First-principles data

## MoS2 (R-3m)
PBEsol+DMFT results
largest lasting moment of a d shell in the paramagnet: 0.107 μB
largest instantaneous moment of a d shell: 1.778 μB
mass enhancement of the quasiparticles: 1.099

## rhombohedral Mo2Si3C5 (R3m)
PBEsol+DMFT results
largest lasting moment of a d shell in the paramagnet: 0.160 μB
largest instantaneous moment of a d shell: 1.750 μB
mass enhancement of the quasiparticles: 1.120

## orthorhombic Ti2Pd (Fmmm)
PBEsol+DMFT results
largest lasting moment of a d shell in the paramagnet: 0.095 μB
largest instantaneous moment of a d shell: 1.664 μB
mass enhancement of the quasiparticles: 1.174

## hexagonal molybdenum mononitride (P63/mmc), at 4.5 GPa
PBEsol+DMFT results
largest lasting moment of a d shell in the paramagnet: 0.090 μB
largest instantaneous moment of a d shell: 1.666 μB
mass enhancement of the quasiparticles: 1.108